DFT results

Task: estimate the r2SCAN result for NbCoSi (R-3m).
Answer: a 3.832 Å, lattice constant c 21.38 Å, mass density 6.592 g cm⁻³, mean nearest-neighbour distance 2.398 Å and average distance between Nb and its 10 nearest neighbours 2.745 Å

Task: estimate the HSE06 result for a Hg$_3$STe$_2$(100) slab (I-4m2) (film thickness 8.9 Å).
Answer: electron affinity χ 4.36 eV

Task: estimate the HLE17 result for BaMnP$_2$Se$_8$ (P-3).
Answer: calculated largest gap near E$_F$ 0.492 eV and calculated electronic gap between occupied and empty levels 0.000 eV

Task: estimate the PBEsol result for SnGe2 (Cmcm).
Answer: average volume per atom 26.5 Å³/atom